According to r2SCAN+D3(BJ), a P_{S} center (site 1 of 4) in Hf3S8Te2Zr2 (space group #164) (1 out of 32) has a density of states within about 0.4 eV of the Fermi level of 0.147 states/eV per atom.
According to DFT-PBEsol, a neutral C vacancy in Ti3ZnC2 (space group P63/mmc) (48-atom cell) has a density of states within about 0.4 eV of the Fermi level of 0.551 states/eV per atom.
According to DFT (r2SCAN), Mg9SrY2 (space group #166) has a density of states within about 0.4 eV of the Fermi level of 0.759 states/eV per atom.
According to DFT-PBEsol, a Mg_{Cu} center (site 5 of 5) in Cu11NiPt4 (space group #69) (1 out of 22) has a density of states within about 0.4 eV of the Fermi level of 0.618 states/eV per atom.
According to DFT (r2SCAN), CoNi2Pt2 (space group #5) has a density of states within about 0.4 eV of the Fermi level of 0.997 states/eV per atom, a spin polarisation near the Fermi level of -66.19 % and a largest spin moment on one atom of 2.113 μB.
According to BEEF-vdW, a neutral Ge_{As} center in As3GeRh6Sr (space group #187) (33 atoms/cell) has a density of states within about 0.4 eV of the Fermi level of 0.462 states/eV per atom.
At the hybrid DFT (HSE06) level, Rh2Pt3 (space group I4/mmm) shows a density of states within about 0.4 eV of the Fermi level of 1.159 states/eV per atom.
According to hybrid DFT (HSE06), a Ge_{Al} center (13-fold site) in Al4Co3Cu (space group #123) (1 out of 16) (remark: doubtful: the cells may be in different spin or electronic states, so their differences needn't come from the stated change) has a density of states within about 0.4 eV of the Fermi level of 0.253 states/eV per atom and a net spin moment of the cell of 8.625 μB.
According to OFR2, PdTa (space group #123) has a density of states within about 0.4 eV of the Fermi level of 0.714 states/eV per atom.
According to hybrid DFT (HSE06), Y substituting for Dy in DyNi4Cd (space group F-43m) (1 in 4) (remark: not the ground state) has a density of states within about 0.4 eV of the Fermi level of 0.350 states/eV per atom, a spin polarisation near the Fermi level of -14.74 %, a net spin moment of the cell of 19.82 μB and a largest spin moment on one atom of 4.909 μB.
According to DFT-PBEsol, As2In4NP (space group #111) has a density of states within about 0.4 eV of the Fermi level of 0.172 states/eV per atom.
According to HSEsol, fluorite-type CoSi2 (space group Fm-3m) has a density of states within about 0.4 eV of the Fermi level of 0.275 states/eV per atom.
At the DFT-PBEsol level, a Ni_{Mn} center in MnRh2Ti (space group #123) (1 out of 8) shows a density of states within about 0.4 eV of the Fermi level of 0.651 states/eV per atom, a spin polarisation near the Fermi level of 9.09 %, a net spin moment of the cell of 33.94 μB and a largest spin moment on one atom of 3.821 μB.
At the optB88-vdW level, a neutral V_{Zr} center (site 2 of 3) in CN4Nb2Zr3 (space group #8) (30 atoms/cell) shows a density of states within about 0.4 eV of the Fermi level of 0.294 states/eV per atom.
At the MS-B86bl level, a Sb_{Zn} center in GeH6Zn (space group #148) (1 out of 4) shows a density of states within about 0.4 eV of the Fermi level of 0.102 states/eV per atom.
At the DFT (r2SCAN) level, Ga substituting for Ge in CuGePS (space group R3m) (1 in 13) shows a density of states within about 0.4 eV of the Fermi level of 0.153 states/eV per atom.